- amorphous InZnO_x (In/Zn = 2/1), O atom (neighbours In at 2.14 Å (which has 6 O), In at 2.14 Å (6 O), In at 2.16 Å (6 O), In at 2.26 Å (6 O)), defect-free, melt-quenched sample 8, broadened by 1 eV, energy scale aligned to the experimental peak of ZnO: r2SCAN with half a core hole (remark: such values missed their lab check; a learned potential made the glass) oxygen K-edge XAS onset (0.25 Mb cross-section threshold) 531.44 eV, centre of gravity of the oxygen K-edge X-ray absorption spectrum over 528–548 eV 538.43 eV, O K-edge XAS peak position (1st of 2 peaks) 533.5 eV, position of the 2nd of 2 oxygen K-edge absorption peaks 539.6 eV
- amorphous GaZnO_x (Ga/Zn = 5/1), O atom (neighbours Ga at 1.89 Å (which has 4 O), Ga at 1.92 Å (4 O), Ga at 1.97 Å (6 O), Zn at 2.07 Å (6 O)), defect-free, melt-quenched sample 3, broadened by 1 eV, energy scale aligned to the experimental peak of ZnO: r2SCAN with half a core hole (remark: such values missed their lab check; a learned potential made the glass) oxygen K-edge XAS onset (0.25 Mb cross-section threshold) 533.57 eV, centre of gravity of the oxygen K-edge X-ray absorption spectrum over 528–548 eV 539.59 eV, O K-edge XAS peak position (1st of 3 peaks) 535.8 eV, position of the 2nd of 3 oxygen K-edge absorption peaks 539.5 eV, energy of the 3rd of 3 peaks in the O K-edge XAS spectrum 543.4 eV
- amorphous In-Ga oxide (In:Ga = 2:1), O atom (neighbours In at 2.08 Å (which has 6 O), In at 2.11 Å (6 O), In at 2.26 Å (7 O)), defect-free, quenched sample 2, 1 eV broadening, energy scale calibrated to ZnO's measured peak: r2SCAN with half a core hole (remark: such values missed their lab check; a learned potential made the glass) oxygen K-edge XAS onset (0.25 Mb cross-section threshold) 531.11 eV, centre of gravity of the oxygen K-edge X-ray absorption spectrum over 528–548 eV 538.22 eV, O K-edge XAS peak position (1st of 4 peaks) 533.1 eV, position of the 2nd of 4 oxygen K-edge absorption peaks 535.8 eV, energy of the 3rd of 4 peaks in the O K-edge XAS spectrum 539.0 eV, O K-edge XANES peak energy (peak 4 of 4) 546.1 eV
- amorphous Ga-Zn oxide (Ga:Zn = 1:1), mean spectrum of 8 random O atoms, defect-free, quenched sample 5, 1 eV broadening, energy scale calibrated to ZnO's measured peak: LAK with a full core hole on r2SCAN geometries (remark: such values missed their lab check; a learned potential made the glass) oxygen K-edge XAS onset (0.25 Mb cross-section threshold) 532.39 eV, centre of gravity of the oxygen K-edge X-ray absorption spectrum over 528–548 eV 538.72 eV, O K-edge absorption peak energy (single peak) 535.3 eV
- amorphous InZnO_x (In/Zn = 1/5), O atom (neighbours Zn at 1.93 Å (which has 4 O), Zn at 2.04 Å (4 O), Zn at 2.07 Å (4 O), In at 2.18 Å (5 O)), defect-free, melt-quenched sample 3, broadened by 1 eV, energy scale aligned to the experimental peak of ZnO: r2SCAN with a full core hole (remark: such values missed their lab check; a learned potential made the glass) oxygen K-edge XAS onset (0.25 Mb cross-section threshold) 531.39 eV, centre of gravity of the oxygen K-edge X-ray absorption spectrum over 528–548 eV 538.60 eV, O K-edge XAS peak position (1st of 5 peaks) 532.8 eV, position of the 2nd of 5 oxygen K-edge absorption peaks 537.4 eV, energy of the 3rd of 5 peaks in the O K-edge XAS spectrum 541.1 eV, O K-edge XANES peak energy (peak 4 of 5) 543.2 eV
- low-density a-InGaZnO₄ (ρ = 5.24 g/cm³), O atom (neighbours Ga at 1.88 Å (which has 4 O), Zn at 2.01 Å (4 O), Zn at 2.02 Å (4 O), Zn at 2.14 Å (4 O)), defect-free, melt-quenched sample 8, broadened by 1 eV, energy scale aligned to the experimental peak of ZnO: LAK with a full core hole on r2SCAN geometries (remark: such values missed their lab check; a learned potential made the glass) oxygen K-edge XAS onset (0.25 Mb cross-section threshold) 532.46 eV, centre of gravity of the oxygen K-edge X-ray absorption spectrum over 528–548 eV 538.37 eV, O K-edge XAS peak position (1st of 2 peaks) 535.8 eV, position of the 2nd of 2 oxygen K-edge absorption peaks 545.1 eV
- amorphous GaZnO_x (Ga/Zn = 1/2), O atom (neighbours Zn at 1.88 Å (which has 4 O), Zn at 1.89 Å (3 O), Zn at 1.91 Å (4 O); 3.21 Å from the defect) at an O vacancy (charge 0; the missing O was bonded to 1 Ga and 3 Zn; nearest metals Zn at 1.6 Å, Zn at 1.7 Å, Ga at 1.8 Å, Zn at 2.3 Å and Zn at 3.5 Å), 1 eV line broadening, absolute energy scale set by the measured peak of ZnO: r2SCAN with a full core hole (remark: such values missed their lab check; a learned potential made the glass) oxygen K-edge XAS onset (0.25 Mb cross-section threshold) 531.73 eV, centre of gravity of the oxygen K-edge X-ray absorption spectrum over 528–548 eV 538.77 eV, O K-edge XAS peak position (1st of 4 peaks) 533.3 eV, position of the 2nd of 4 oxygen K-edge absorption peaks 536.6 eV, energy of the 3rd of 4 peaks in the O K-edge XAS spectrum 538.8 eV, O K-edge XANES peak energy (peak 4 of 4) 542.6 eV
- amorphous In-Ga oxide (In:Ga = 1:5), O atom (neighbours Ga at 1.89 Å (which has 4 O), Ga at 1.89 Å (4 O), Ga at 1.91 Å (5 O)), defect-free, quenched sample 1, 1 eV broadening, energy scale calibrated to ZnO's measured peak: r2SCAN with a full core hole (remark: such values missed their lab check; a learned potential made the glass) oxygen K-edge XAS onset (0.25 Mb cross-section threshold) 533.02 eV, centre of gravity of the oxygen K-edge X-ray absorption spectrum over 528–548 eV 538.90 eV, O K-edge XAS peak position (1st of 4 peaks) 534.5 eV, position of the 2nd of 4 oxygen K-edge absorption peaks 536.7 eV, energy of the 3rd of 4 peaks in the O K-edge XAS spectrum 538.8 eV, O K-edge XANES peak energy (peak 4 of 4) 544.9 eV
- amorphous In-Ga-Zn-O (In:Ga:Zn = 2:1:3), O atom (of a hydroxyl; neighbours Zn at 1.98 Å (which has 4 O), Zn at 2.00 Å (4 O), Zn at 2.09 Å (4 O); H at 1.022 Å; 1.02 Å from the defect) at interstitial H (charge +1; as a hydroxyl; nearest metals Zn at 2.3 Å, Zn at 2.3 Å, Zn at 2.7 Å, Zn at 2.7 Å and Ga at 2.8 Å), 1 eV line broadening, absolute energy scale set by the measured peak of ZnO: r2SCAN with half a core hole (remark: such values missed their lab check; a learned potential made the glass) oxygen K-edge XAS onset (0.25 Mb cross-section threshold) 533.27 eV, centre of gravity of the oxygen K-edge X-ray absorption spectrum over 528–548 eV 540.43 eV, O K-edge XAS peak position (1st of 2 peaks) 536.5 eV, position of the 2nd of 2 oxygen K-edge absorption peaks 541.9 eV
- amorphous In-Ga-Zn-O (In:Ga:Zn = 3:1:2), O atom (neighbours Ga at 1.86 Å (which has 4 O), In at 2.09 Å (5 O), In at 2.13 Å (5 O)), defect-free, melt-quenched sample 5, broadened by 1 eV, energy scale aligned to the experimental peak of ZnO: r2SCAN with half a core hole (remark: such values missed their lab check; a learned potential made the glass) oxygen K-edge XAS onset (0.25 Mb cross-section threshold) 531.64 eV, centre of gravity of the oxygen K-edge X-ray absorption spectrum over 528–548 eV 538.71 eV, O K-edge XAS peak position (1st of 3 peaks) 535.0 eV, position of the 2nd of 3 oxygen K-edge absorption peaks 537.3 eV, energy of the 3rd of 3 peaks in the O K-edge XAS spectrum 540.0 eV
- amorphous InZnO_x (In/Zn = 5/1), O atom (neighbours In at 2.14 Å (which has 6 O), In at 2.15 Å (7 O), In at 2.19 Å (6 O), In at 2.26 Å (5 O)), defect-free, melt-quenched sample 6, broadened by 1 eV, energy scale aligned to the experimental peak of ZnO: r2SCAN with half a core hole (remark: such values missed their lab check; a learned potential made the glass) oxygen K-edge XAS onset (0.25 Mb cross-section threshold) 531.63 eV, centre of gravity of the oxygen K-edge X-ray absorption spectrum over 528–548 eV 538.37 eV, O K-edge XAS peak position (1st of 2 peaks) 533.3 eV, position of the 2nd of 2 oxygen K-edge absorption peaks 538.8 eV
- amorphous In-Ga-Zn-O (In:Ga:Zn = 2:3:1), O atom (neighbours Ga at 1.94 Å (which has 5 O), Zn at 1.99 Å (4 O), In at 2.15 Å (6 O)), defect-free, melt-quenched sample 5, broadened by 1 eV, energy scale aligned to the experimental peak of ZnO: LAK with a full core hole on r2SCAN geometries (remark: such values missed their lab check; a learned potential made the glass) oxygen K-edge XAS onset (0.25 Mb cross-section threshold) 531.45 eV, centre of gravity of the oxygen K-edge X-ray absorption spectrum over 528–548 eV 538.64 eV, O K-edge XAS peak position (1st of 2 peaks) 533.9 eV, position of the 2nd of 2 oxygen K-edge absorption peaks 538.4 eV
- amorphous GaZnO_x (Ga/Zn = 2/1), O atom (neighbours Ga at 1.83 Å (which has 4 O), Zn at 1.93 Å (4 O), Ga at 2.10 Å (5 O)), defect-free, melt-quenched sample 6, broadened by 1 eV, energy scale aligned to the experimental peak of ZnO: r2SCAN with half a core hole (remark: such values missed their lab check; a learned potential made the glass) oxygen K-edge XAS onset (0.25 Mb cross-section threshold) 531.67 eV, centre of gravity of the oxygen K-edge X-ray absorption spectrum over 528–548 eV 539.06 eV, O K-edge XAS peak position (1st of 3 peaks) 533.9 eV, position of the 2nd of 3 oxygen K-edge absorption peaks 538.9 eV, energy of the 3rd of 3 peaks in the O K-edge XAS spectrum 544.0 eV
- amorphous In-Ga-Zn-O (In:Ga:Zn = 1:4:1), O atom (neighbours Ga at 1.84 Å (which has 4 O), In at 2.05 Å (5 O), Zn at 2.06 Å (5 O)), quenched sample #6, defects: none, rearranged to lower energy, broadening: 1 eV, energy calibration: measured ZnO peak: LAK with a full core hole on r2SCAN geometries (remark: such values missed their lab check; a learned potential made the glass) oxygen K-edge XAS onset (0.25 Mb cross-section threshold) 531.53 eV, centre of gravity of the oxygen K-edge X-ray absorption spectrum over 528–548 eV 538.67 eV, O K-edge XAS peak position (1st of 3 peaks) 534.6 eV, position of the 2nd of 3 oxygen K-edge absorption peaks 539.8 eV, energy of the 3rd of 3 peaks in the O K-edge XAS spectrum 545.4 eV
- amorphous In-Ga-Zn oxide (In:Ga:Zn = 5:1:6), O atom (neighbours In at 2.05 Å (which has 5 O), In at 2.07 Å (6 O), In at 2.08 Å (5 O)), defect-free, quenched sample 5, 1 eV broadening, energy scale calibrated to ZnO's measured peak: LAK with a full core hole on r2SCAN geometries (remark: such values missed their lab check; a learned potential made the glass) oxygen K-edge XAS onset (0.25 Mb cross-section threshold) 531.35 eV, centre of gravity of the oxygen K-edge X-ray absorption spectrum over 528–548 eV 538.31 eV, O K-edge XAS peak position (1st of 3 peaks) 533.5 eV, position of the 2nd of 3 oxygen K-edge absorption peaks 537.8 eV, energy of the 3rd of 3 peaks in the O K-edge XAS spectrum 540.2 eV
- amorphous In-Ga-Zn-O (In:Ga:Zn = 1:3:2), O atom (neighbours Ga at 1.83 Å (which has 4 O), Ga at 1.88 Å (4 O), Zn at 2.03 Å (4 O)), defect-free, melt-quenched sample 6, broadened by 1 eV, energy scale aligned to the experimental peak of ZnO: LAK with a full core hole on r2SCAN geometries (remark: such values missed their lab check; a learned potential made the glass) oxygen K-edge XAS onset (0.25 Mb cross-section threshold) 532.77 eV, centre of gravity of the oxygen K-edge X-ray absorption spectrum over 528–548 eV 538.44 eV, O K-edge XAS peak position (1st of 3 peaks) 534.6 eV, position of the 2nd of 3 oxygen K-edge absorption peaks 537.3 eV, energy of the 3rd of 3 peaks in the O K-edge XAS spectrum 540.0 eV
- amorphous GaZnO_x (Ga/Zn = 1/5), mean spectrum of 56 random O atoms, 1 eV-broadened spectrum of the pristine material, energy-calibrated to the exp. ZnO peak: r2SCAN with half a core hole (remark: such values missed their lab check; a learned potential made the glass) oxygen K-edge XAS onset (0.25 Mb cross-section threshold) 532.12 eV, centre of gravity of the oxygen K-edge X-ray absorption spectrum over 528–548 eV 538.92 eV, O K-edge absorption peak energy (single peak) 537.3 eV
- amorphous In-Ga-Zn-O (In:Ga:Zn = 2:1:1), O atom (of a hydroxyl; neighbours Zn at 2.00 Å (which has 5 O), In at 2.18 Å (6 O), In at 2.25 Å (6 O); H at 1.007 Å; 1.01 Å from the defect) at interstitial H (charge +1; as a hydroxyl; nearest metals Ga at 2.4 Å, In at 2.5 Å, Zn at 2.6 Å, In at 2.6 Å and Zn at 3.0 Å), 1 eV line broadening, absolute energy scale set by the measured peak of ZnO: r2SCAN with a full core hole (remark: such values missed their lab check; a learned potential made the glass) oxygen K-edge XAS onset (0.25 Mb cross-section threshold) 533.53 eV, centre of gravity of the oxygen K-edge X-ray absorption spectrum over 528–548 eV 539.58 eV, O K-edge absorption peak energy (single peak) 539.2 eV
- amorphous In-Ga-Zn-O (In:Ga:Zn = 3:2:1), O atom (neighbours Ga at 1.79 Å (which has 4 O), Zn at 1.99 Å (5 O), In at 2.17 Å (6 O); 3.92 Å from the defect) at an O vacancy (charge 0; the missing O was bonded to 2 In, 1 Ga and 1 Zn; nearest metals In at 1.7 Å, Ga at 1.8 Å, Zn at 2.2 Å, In at 2.4 Å and In at 3.4 Å), 1 eV line broadening, absolute energy scale set by the measured peak of ZnO: LAK with a full core hole on r2SCAN geometries (remark: such values missed their lab check; a learned potential made the glass) oxygen K-edge XAS onset (0.25 Mb cross-section threshold) 531.59 eV, centre of gravity of the oxygen K-edge X-ray absorption spectrum over 528–548 eV 538.41 eV, O K-edge XAS peak position (1st of 3 peaks) 534.7 eV, position of the 2nd of 3 oxygen K-edge absorption peaks 536.6 eV, energy of the 3rd of 3 peaks in the O K-edge XAS spectrum 539.1 eV
- amorphous In-Ga-Zn-O (In:Ga:Zn = 1:2:1), O atom (neighbours Ga at 1.82 Å (which has 4 O), Ga at 1.87 Å (4 O), In at 2.27 Å (6 O); 2.66 Å from the defect) at an O vacancy (charge +2; the missing O was bonded to 2 Ga and 1 Zn; nearest metals Ga at 2.5 Å, Zn at 2.7 Å, Ga at 2.7 Å, Ga at 2.9 Å and Ga at 3.1 Å), 1 eV line broadening, absolute energy scale set by the measured peak of ZnO: r2SCAN with half a core hole (remark: such values missed their lab check; a learned potential made the glass) oxygen K-edge XAS onset (0.25 Mb cross-section threshold) 532.43 eV, centre of gravity of the oxygen K-edge X-ray absorption spectrum over 528–548 eV 538.56 eV, O K-edge XAS peak position (1st of 2 peaks) 534.2 eV, position of the 2nd of 2 oxygen K-edge absorption peaks 537.3 eV
- amorphous In-Zn oxide (In:Zn = 1:1), O atom (neighbours Zn at 1.92 Å (which has 4 O), Zn at 2.01 Å (4 O), In at 2.22 Å (5 O), In at 2.27 Å (6 O)), defect-free, quenched sample 7, 1 eV broadening, energy scale calibrated to ZnO's measured peak: r2SCAN with a full core hole (remark: such values missed their lab check; a learned potential made the glass) oxygen K-edge XAS onset (0.25 Mb cross-section threshold) 531.55 eV, centre of gravity of the oxygen K-edge X-ray absorption spectrum over 528–548 eV 538.32 eV, O K-edge XAS peak position (1st of 3 peaks) 534.2 eV, position of the 2nd of 3 oxygen K-edge absorption peaks 536.8 eV, energy of the 3rd of 3 peaks in the O K-edge XAS spectrum 541.0 eV
- amorphous InGaO_x (In/Ga = 1/1), O atom (neighbours Ga at 1.92 Å (which has 4 O), In at 2.15 Å (5 O), In at 2.25 Å (6 O), In at 2.34 Å (6 O); 3.96 Å from the defect) at an O vacancy (charge +2; the missing O was bonded to 1 In and 2 Ga; nearest metals Ga at 2.1 Å, In at 2.3 Å, Ga at 2.4 Å, Ga at 3.0 Å and In at 3.5 Å), 1 eV line broadening, absolute energy scale set by the measured peak of ZnO: LAK with a full core hole on r2SCAN geometries (remark: such values missed their lab check; a learned potential made the glass) oxygen K-edge XAS onset (0.25 Mb cross-section threshold) 531.82 eV, centre of gravity of the oxygen K-edge X-ray absorption spectrum over 528–548 eV 538.07 eV, O K-edge XAS peak position (1st of 3 peaks) 534.2 eV, position of the 2nd of 3 oxygen K-edge absorption peaks 535.7 eV, energy of the 3rd of 3 peaks in the O K-edge XAS spectrum 537.8 eV
- amorphous In-Ga-Zn-O (In:Ga:Zn = 1:1:2), O atom (neighbours Zn at 1.90 Å (which has 4 O), Zn at 2.02 Å (4 O), In at 2.11 Å (6 O), In at 2.20 Å (6 O)), defect-free, melt-quenched sample 7, broadened by 1 eV, energy scale aligned to the experimental peak of ZnO: LAK with a full core hole on r2SCAN geometries (remark: such values missed their lab check; a learned potential made the glass) oxygen K-edge XAS onset (0.25 Mb cross-section threshold) 532.08 eV, centre of gravity of the oxygen K-edge X-ray absorption spectrum over 528–548 eV 538.48 eV, O K-edge XAS peak position (1st of 2 peaks) 533.6 eV, position of the 2nd of 2 oxygen K-edge absorption peaks 538.2 eV
- amorphous form of Ga₂O₃, O atom (neighbours Ga at 1.83 Å (which has 4 O), Ga at 1.92 Å (4 O), Ga at 1.98 Å (5 O); 1.82 Å from the defect) at an O vacancy (charge +2; the missing O was bonded to 3 Ga; nearest metals Ga at 2.0 Å, Ga at 2.2 Å, Ga at 2.6 Å, Ga at 3.1 Å and Ga at 3.4 Å), 1 eV line broadening, absolute energy scale set by the measured peak of ZnO: r2SCAN with half a core hole (remark: such values missed their lab check; a learned potential made the glass) oxygen K-edge XAS onset (0.25 Mb cross-section threshold) 532.51 eV, centre of gravity of the oxygen K-edge X-ray absorption spectrum over 528–548 eV 539.19 eV, O K-edge XAS peak position (1st of 3 peaks) 534.5 eV, position of the 2nd of 3 oxygen K-edge absorption peaks 539.4 eV, energy of the 3rd of 3 peaks in the O K-edge XAS spectrum 545.4 eV